| crystal | space group | case | method | remark | result |
|---|---|---|---|---|---|
| Mo2C | Pbcn | interstitial Mn | optB86b-vdW on r²SCAN geometries | - | atomic magnetic moment of manganese 0.4 Bohr magnetons |
| titanium (Ti) | P6<sub>3</sub>/mmc | Mn_Ti at the unstable stacking fault along the 1/3[-12-10] slip path on (10-10) | r2SCAN | this method probably overstates the magnetism | m_Mn at the fault-plane nearest site 3.62 Bohr magnetons; μ(Mn) far from the fault 3.60 Bohr magnetons |
| zirconium disilicide (ZrSi<sub>2</sub>) | Cmcm | vacancy-assisted manganese migration, replacing Zr, paired with a vacancy on the Zr sublattice, axis lengths c < a < b | RPBE on r²SCAN geometries | - | m_Mn at the TS 2.39 Bohr magnetons |